Compound & System & Method & Remark & Result \\
\hline
Cl:Si(111) surface & reaction GeCl2(g) + Cl* → GeCl3* (insertion in a surface bond) at a surface Si atom, cell area 1.15 nm² & HSE06-D3(BJ)//r2SCAN+rVV10 with a ωB97M-V cluster correction & not checked against measurements & E$_{a}$ (from the adsorbed state) 1.71 eV; saddle-point energy relative to the reactant asymptote 1.34 eV; activation barrier for the reverse reaction 0.76 eV; largest energy rise from any state to any later state along the reaction coordinate 1.71 eV \\
single-silanol-terminated (101) surface of α-cristobalite SiO$_{2}$ with a hydroxyl density of 4.9 nm⁻² & etch step (*O)2(*S)SiF + HF(g) → (*O)2SiF2 + *SH (HF breaking the Si-S back bond; S in place of one of the site's O neighbours), cell area 1.63 nm² & HSE06-D3(BJ)//r2SCAN+rVV10 & r2SCAN+rVV10 missed its lab check on barriers; a higher saddle may lie on the way & energy barrier from the adsorbed reactants to the transition state 1.76 eV; saddle-point energy relative to the separated-reactant asymptote 1.07 eV; reverse barrier height 1.07 eV \\
Si0.5Ge0.5(100)-(2×1), with one H on each dimer atom & etch step (*Si)2(*SiH)GeF + HF(g) + H2O(g) → (*Si)2GeF2 + *SiH2 + H2O(g) (HF breaking the Ge-Si dimer bond, with H2O as the proton's relay), at a site where one Ge atom starts bonded to F at 1.76, Si at 2.40, Si at 2.41, Si at 2.45 Å, 1.22 nm² cell & RPBE//r2SCAN+rVV10 & r2SCAN+rVV10 missed its lab check on barriers; one random arrangement of the alloy & intrinsic activation energy (relative to the adsorbed reactant) 1.81 eV; saddle-point energy relative to the separated reactants 1.40 eV; reverse activation energy from the adsorbed products 1.61 eV \\
amorphous Si3N4 with 4.3 NH2 and 4.3 NH per nm² & etch step (*N)3Si(NH2) + HF(g) + HF(g) → (*N)2SiF(NH2) + *NH + HF(g) (HF breaking the Si-N back bond, with a second HF as the proton's relay), four-coordinate silicon site, initial bond distances to nitrogen 1.73, 1.73, 1.79 and 1.79 Å, 1.16 nm² cell & HSE06-D3(BJ)//r2SCAN+rVV10 & r2SCAN+rVV10 missed its lab check on barriers; a higher saddle may lie on the way; its edge-sharing tetrahedra may be unusually reactive; one patch of a glass that a learned potential made; one site of one small amorphous model; the saddle may be that of another motion; the surface is metastable, as it has a lower form & intrinsic activation energy (relative to the adsorbed reactant) 0.81 eV; saddle-point energy relative to the separated reactants -0.86 eV; reverse activation energy from the adsorbed products 1.77 eV; effective barrier including desorption, defined as the largest rise from any state to a later state 0.83 eV \\